tetragonal BaEr₃Co₇Si₇ in #129 by r²SCAN → calculated density 7.17 g/cm3, ΔE vs. competing phases 2 meV per atom, DOS(E_F) 0.41 per eV per atom
hexagonal RuZn₃ in #194 by r²SCAN → calculated density 9.21 g/cm3, atomization energy per atom 2.81 eV atom⁻¹, DOS(E_F) 0.388 per eV per atom
HfV2MoO10 in Pc by r2SCAN+rVV10 → calculated density 3.97 g/cm3, ΔE vs. competing phases 23 meV per atom, atomization energy per atom 6.30 eV atom⁻¹
monoclinic Nb₇S₁₂F in #8 by r2SCAN+rVV10 → calculated density 4.26 g/cm3, ΔE vs. competing phases 27 meV per atom, atomization energy per atom 5.66 eV atom⁻¹, DOS(E_F) 0.32 per eV per atom